Simulation summary

C14 Laves phase ZrRu2 (at 4.5 GPa) was studied in PBE, where its a-axis lattice constant equals 5.142 angstrom, its lattice parameter c equals 8.518 angstrom, its calculated density equals 9.992 g/cm^3, its mean nearest-neighbour (NN) spacing equals 2.686 angstrom and its mean radius of the first coordination shell around the ruthenium site equals 2.780 angstrom. Experiment gives ZrRu2 (MgZn2 type (C14), P63/mmc) at ambient pressure a = 5.141, c = 8.509 Å.
Sc3AlN4 (Pm) (+1% uniaxial strain along [100]) was studied in PBE, where its a-axis lattice constant equals 4.569 angstrom, its cell parameter along the b axis equals 3.569 angstrom, its lattice parameter c equals 6.305 angstrom, its calculated density equals 3.519 g/cm^3, its mean nearest-neighbour (NN) spacing equals 2.037 angstrom and its minimum first-shell distance around Sc equals 2.055 angstrom.